BaS3 (space group P2_12_12, orthorhombic) | r2SCAN+rVV10 and r2SCAN | frequency of the strongest IR mode 169 cm^-1 | IR intensity of the most intense mode 85.8 km/mol | total infrared absorption intensity 532 km/mol | maximum polar-mode LO frequency ωLO 463 cm^-1
6H-perovskite Ba3HoRu2O9 | r2SCAN and HSE06 | frequency of the strongest IR mode 603 cm^-1 | IR intensity of the most intense mode 4245 km/mol | total infrared absorption intensity 16621 km/mol | maximum polar-mode LO frequency ωLO 735 cm^-1
Cu3TiO4 (space group P2/m, monoclinic) | r2SCAN+U and HSE06 | frequency of the strongest IR mode 280 cm^-1 | IR intensity of the most intense mode 3308 km/mol | total infrared absorption intensity 7341 km/mol | maximum polar-mode LO frequency ωLO 776 cm^-1
SrAg2O2 (space group I4_1/amd, tetragonal) | r2SCAN | frequency of the strongest IR mode 513 cm^-1 | IR intensity of the most intense mode 771 km/mol | total infrared absorption intensity 2116 km/mol | maximum polar-mode LO frequency ωLO 596 cm^-1
Hf3Ni4Sb4 (space group I-42m, tetragonal) | r2SCAN | frequency of the strongest IR mode 224 cm^-1 | IR intensity of the most intense mode 976 km/mol | total infrared absorption intensity 2286 km/mol | maximum polar-mode LO frequency ωLO 250 cm^-1
Sr3As4 (space group Fdd2, orthorhombic) | r2SCAN+rVV10 and r2SCAN | frequency of the strongest IR mode 149 cm^-1 | IR intensity of the most intense mode 205 km/mol | total infrared absorption intensity 1250 km/mol | maximum polar-mode LO frequency ωLO 239 cm^-1
NaY(CO3)F2 (space group Pnma) | r2SCAN | frequency of the strongest IR mode 1546 cm^-1 | IR intensity of the most intense mode 1683 km/mol | total infrared absorption intensity 4523 km/mol | maximum polar-mode LO frequency ωLO 1653 cm^-1
Sr2Sn3O8 (space group P63mc) | r2SCAN | frequency of the strongest IR mode 383 cm^-1 | IR intensity of the most intense mode 2555 km/mol | total infrared absorption intensity 7686 km/mol | maximum polar-mode LO frequency ωLO 654 cm^-1
Ba2AlSbSe5 (space group Cmc2_1, orthorhombic) | r2SCAN+rVV10 and r2SCAN | frequency of the strongest IR mode 25 cm^-1 | IR intensity of the most intense mode 593 km/mol | total infrared absorption intensity 2822 km/mol | maximum polar-mode LO frequency ωLO 393 cm^-1
BaYAuTe3 (space group Cmcm, orthorhombic) | r2SCAN+rVV10 and r2SCAN | frequency of the strongest IR mode 121 cm^-1 | IR intensity of the most intense mode 403 km/mol | total infrared absorption intensity 1180 km/mol | maximum polar-mode LO frequency ωLO 180 cm^-1
Ba2CaB6O12 (space group R-3c, rhombohedral) | r2SCAN | frequency of the strongest IR mode 1247 cm^-1 | IR intensity of the most intense mode 5910 km/mol | total infrared absorption intensity 16294 km/mol | maximum polar-mode LO frequency ωLO 1521 cm^-1
wurtzite-stannite Cu2ZnSiSe4 | r2SCAN | frequency of the strongest IR mode 387 cm^-1 | IR intensity of the most intense mode 338 km/mol | total infrared absorption intensity 1377 km/mol | maximum polar-mode LO frequency ωLO 425 cm^-1
Y3Fe2Ga3O12 (space group Ia-3d) | r2SCAN+U and HSE06 | frequency of the strongest IR mode 319 cm^-1 | IR intensity of the most intense mode 4590 km/mol | total infrared absorption intensity 15608 km/mol | maximum polar-mode LO frequency ωLO 715 cm^-1
BiScTeO6 (space group P-31c) | r2SCAN | frequency of the strongest IR mode 377 cm^-1 | IR intensity of the most intense mode 2342 km/mol | total infrared absorption intensity 9771 km/mol | maximum polar-mode LO frequency ωLO 713 cm^-1
Na2NiVF7 (space group Imma, orthorhombic) | r2SCAN+U and HSE06 | frequency of the strongest IR mode 523 cm^-1 | IR intensity of the most intense mode 537 km/mol | total infrared absorption intensity 2637 km/mol | maximum polar-mode LO frequency ωLO 636 cm^-1
RbHSeO4 (space group P1, triclinic) | r2SCAN | frequency of the strongest IR mode 2728 cm^-1 | IR intensity of the most intense mode 1771 km/mol | total infrared absorption intensity 6326 km/mol | maximum polar-mode LO frequency ωLO 2841 cm^-1
KMoP2O7 (space group P2_1/c, monoclinic) | r2SCAN+U and HSE06 | frequency of the strongest IR mode 1160 cm^-1 | IR intensity of the most intense mode 1286 km/mol | total infrared absorption intensity 8382 km/mol | maximum polar-mode LO frequency ωLO 1279 cm^-1
Mg3ZnO4 (space group R-3m, rhombohedral) | r2SCAN | frequency of the strongest IR mode 389 cm^-1 | IR intensity of the most intense mode 2164 km/mol | total infrared absorption intensity 4871 km/mol | maximum polar-mode LO frequency ωLO 701 cm^-1
SrZnOSe (space group P63mc) | r2SCAN | frequency of the strongest IR mode 327 cm^-1 | IR intensity of the most intense mode 690 km/mol | total infrared absorption intensity 1621 km/mol | maximum polar-mode LO frequency ωLO 603 cm^-1
NaInO2 (space group R-3m, rhombohedral) | r2SCAN | frequency of the strongest IR mode 330 cm^-1 | IR intensity of the most intense mode 1471 km/mol | total infrared absorption intensity 1914 km/mol | maximum polar-mode LO frequency ωLO 552 cm^-1
CaBi2Se4 (space group R-3m, rhombohedral) | r2SCAN+rVV10 and r2SCAN | frequency of the strongest IR mode 129 cm^-1 | IR intensity of the most intense mode 834 km/mol | total infrared absorption intensity 2609 km/mol | maximum polar-mode LO frequency ωLO 256 cm^-1
LaYCu2O2S2 (space group P4mm, tetragonal) | r2SCAN | frequency of the strongest IR mode 346 cm^-1 | IR intensity of the most intense mode 2525 km/mol | total infrared absorption intensity 5422 km/mol | maximum polar-mode LO frequency ωLO 578 cm^-1
P2S7 (space group P-1) | r2SCAN+rVV10 and r2SCAN | frequency of the strongest IR mode 682 cm^-1 | IR intensity of the most intense mode 743 km/mol | total infrared absorption intensity 2418 km/mol | maximum polar-mode LO frequency ωLO 707 cm^-1
Ba3CaRu2O9 (space group P-3m1, trigonal) | PBEsol+U | frequency of the strongest IR mode 519 cm^-1 | IR intensity of the most intense mode 4337 km/mol | total infrared absorption intensity 19481 km/mol | maximum polar-mode LO frequency ωLO 758 cm^-1